CuPt-ordered In<sub>2</sub>AsP by r²SCAN → density 5.15 g/cm³, energy above competing phases 7 meV/atom, cohesive energy 3.14 eV/atom
Hf<sub>2</sub>Tl<sub>3</sub>BBi<sub>2</sub> (space group P-3m1) by r²SCAN+rVV10 → volume 26 Å³ per atom
GaTaW8Se3S15 (space group P3m1) by r²SCAN+rVV10 → shear modulus 25 GPa, Young's modulus 63 GPa
magnesium rhenium nitride (MgRe<sub>2</sub>N<sub>4</sub>) (space group Pbcn) by r²SCAN, harmonic → lowest optical phonon at Γ (negative if imaginary) by r2SCAN 41 cm⁻¹, highest phonon at Γ without the LO shift by r2SCAN 834 cm⁻¹, lowest phonon among the waves that double the cell (negative if imaginary) by r2SCAN 28 cm⁻¹, most imaginary phonon (negative, or 0 if there is none) by r2SCAN 0 cm⁻¹, top of the phonon spectrum by r2SCAN 834 cm⁻¹, mean phonon frequency by r2SCAN 460 cm⁻¹